4H-SiC(0001) (H-covered, one H atop each uppermost Si), one impact of a neutral 25 eV Ar atom, 0° incidence (along the normal), aimed 0.1 Å from the top Si atom, passing an H 1.5 Å above the top at 0.10 Å and an Si at the top at 0.10 Å, slab temperature 0 K, at the time the force on the projectile peaks by r²SCAN molecular dynamics (remark: one trajectory, not a mean) -> force felt by the impacting particle 18.5 eV/Å, projectile–nearest H distance 1.28 Å, projectile depth below the topmost host atom (negative if above) -2.24 Å, E_kin of the projectile 14.71 eV
SiCl2N(CH3)2 adsorbed on Ni/Si-terminated NiSi(010) (axes b < a < c) by r²SCAN+rVV10//rev-vdW-DF2 (remark: the same calculation in rev-vdW-DF2 missed its lab check) -> formation energy relative to CH4(g), NH3(g), SiH4(g), HCl(g) and H2(g) -1.91 eV
initially bare α-quartz SiO2(0001), closed by siloxane bridges, then modified (added HF: 7.0 per nm²), recoil ejection of H2O from the surface, kick along the outward normal to the group H2O as a whole, which has no covalent bonds to the surface and whose O lies 0.60 Å below the highest atom, 1.44 nm² cell at 0 K by r²SCAN molecular dynamics (remark: not checked against measurements) -> outward translational energy of desorbed H2O (estimated, 1.417 eV recoil) 0.62 eV
defect complex of an oxygen vacancy and an added fluorine atom near the a-SiO2/a-InGaZnO4 heterointerface, d_int = 0.1 Å (in a-SiO2, from interface #2) by r²SCAN (remark: one site in one model; a metastable level in HSE06; the glass itself may hold the carrier; the same calculation in HSE06 missed its lab check) -> 0/-1 trap level above the valence band edge of amorphous InGaZnO4 1.51 eV
In-Ga-Zn oxide (amorphous, 5:1:6 metal atomic ratio), O atom (bonded to 1 In, 1 Ga and 2 Zn at 1.88 to 2.29 Å), pristine, quenched model 6 by r²SCAN (remark: such values missed their lab check; a learned potential made the glass; the sign means little, as η is near 1) -> ¹⁷O C_Q -2.13 MHz, asymmetry parameter η of the electric field gradient tensor 0.90
TaBr5 + Si2Cl6 → Ta(SiCl3)Br4 + SiBrCl3 (silylation, gas phase) by transition-state theory with Eckart tunneling on r²SCAN-D4//ωB97X-D3(BJ) (remark: not checked against measurements) -> log10 k_HPL at 100 °C (k in cm³/molecule/s) -42.8, log10 k_HPL at 200 °C (k in cm³/molecule/s) -37.2, log10 k_HPL at 300 °C (k in cm³/molecule/s) -33.5, log10 k_HPL at 400 °C (k in cm³/molecule/s) -30.9
hydroxylated (-111) surface of monoclinic HfO2 with 2.3 terminal OH/nm² and 2.3 bridging OH/nm², loss peak (mostly the O-H stretch of OH bonded to Hf) in the infrared difference spectrum (after less before, reacting groups only, field normal to the surface, 20 cm-1 line width) of the step O-H* + InMe3 → O-InMe2* + CH4, lateral cell size 1.3 nm² by r²SCAN+rVV10 (remark: such values missed their lab check in r2SCAN+rVV10; noisy force constants; the product may have lower forms) -> band position (harmonic approximation) 3809 cm⁻¹
zinc-blende Si0.5Ge0.5 in F-43m, Ag substituting for Si, an ordered alloy, charge -1, spin 1, about C3v symmetry, nucleus: Si with 4 Ge at 2.40 Å, 7.84 Å from the atom with the most spin, mean of 6 alike by r²SCAN on HSE06 geometries (remark: the ground state is unsure) -> Voronoi atomic spin population ρ 0.019 electrons
α-Al2O3, vanadium substituting for Al, total spin moment of 0 μB in the +2 charge state and 1 μB in the +1 charge state by DD-r²SCAN (remark: such values missed their lab check) -> vertical PL energy, conduction band electron captured by the defect at q = +2 6.84 eV, vertical absorption energy for exciting an electron from the defect at charge +1 to the conduction band 9.60 eV, E_em^vert (h⁺ capture, initial q = +1) 0.55 eV, vertical absorption energy for exciting a valence band electron to the defect at charge +2 3.30 eV
As_W defect in a free-standing 2H-WS2 monolayer by r²SCAN+rVV10 (remark: not checked against measurements) -> formation energy when neutral (from solid As and bcc W) 5.63 eV
intermediate in the gas-phase ligand-exchange reaction RhHF5 + SiH4 → RhH2F4 + SiH3F, S = 3/2, reacting bonds limited to Rh-F (old) and Si-F (new) by PBE0-D3(BJ)//ωB97X-D3(BJ) (remark: not checked against measurements; a species has a lower, rearranged form) -> enthalpy relative to the separated reactants at 298 K -209.7 kJ mol⁻¹
short-circuited W(110)/Pca2_1-ZrO2(001)/W(110) heterostructure, 8 cation planes thick, bcc W strained to fit the film, abrupt single-domain model, polarization counted from cubic fluorite, with 1/2 F added for each outermost cation at its top interface, polarized toward the top interface by RPBE on r²SCAN+rVV10 geometries (remark: the same calculation in HSE06 missed its lab check) -> electron barrier height for polarization directed away from the interface 1.37 eV, n-type SBH (polarization into the interface) 1.54 eV, Φ_p (P pointing away from the interface) 2.57 eV, Schottky barrier for holes Φ_Bp (P toward the contact) 2.40 eV
S absorbed interstitially just beneath the CoSi2(110) surface with Co/Si termination, areal sulfur concentration 1.2 nm⁻², lowest-energy configuration with the atom in the first 2.15 Å below the surface by rev-vdW-DF2 (remark: metastable, as a structure with a displaced host atom lies over 1 eV lower) -> largest atomic displacement in the host lattice 0.60 Å, host strain energy E_strain 1.95 eV
rock-salt TaC, Ag substituting for Ta by GGA-PBEsol (remark: not checked against measurements) -> change in defect formation energy at -1.5% volumetric strain under hydrostatic deformation 101 meV, change in defect formation energy at +1.5% volumetric strain under hydrostatic deformation -104 meV, formation energy shift under -2% in-plane biaxial strain on (001) 175 meV, formation energy shift under +2% in-plane biaxial strain on (001) -267 meV, ΔE^f (σ ∥ [100], ε = -1%) 42 meV, ΔE^f (σ ∥ [100], ε = +1%) -57 meV
PH3 adsorbed on a β-Si3N4(10-10) surface terminated with 4.5 NH2 nm⁻² and 4.5 NH nm⁻², associative (non-dissociative) adsorption at 0.76 nm⁻² by r²SCAN+rVV10 -> d_min(P_ads···H_surf), nonbonded 2.93 Å, largest change in d(P–H) from the free to the adsorbed molecule 0.002 Å
amorphous In-Ga-Zn oxide (In:Ga:Zn = 1:3:6), O atom (bonded to 1 Ga and 2 Zn; 1.66 Å from the defect) at interstitial H (charge -1; as a hydroxyl; nearest metals Zn at 2.3 Å, Zn at 2.3 Å, Zn at 2.6 Å, Zn at 2.7 Å and In at 2.8 Å) by HSE06 on r²SCAN geometries (remark: such values missed their lab check; a learned potential made the glass; metals trap two of the electrons, and in HSE06 such forms are almost never as stable as charge +1) -> ¹⁷O C_Q 4.84 MHz